At the r2SCAN level, In impurity at the (10-13) symmetric tilt boundary with [1-210] tilt axis in hexagonal close-packed Ru (one solute atom per 0.67 nm²) (remark: not checked against measurements; the host has moments that may be an artifact) shows a free-surface segregation energy, ΔE_seg^FS, relative to substitutional solute in bulk Ru, with the solute where cleavage leaves it (negative = segregation favored) of -2.78 eV. At the r²SCAN+rVV10 level, chlorine at the coincidence interface joining Ru(0001) to a graphene bilayer (one solute atom per 0.82 nm², matched at 13:16 surface cells, rotated by 13.9°, graphene strained by -1% and -1%) (remark: not checked against measurements; an idealized interface, with no sites tried inside the graphene) shows a free-surface segregation energy from a substitutional site in bulk Ru (negative if bound) (solute on the graphene fracture surface) of -3.28 eV.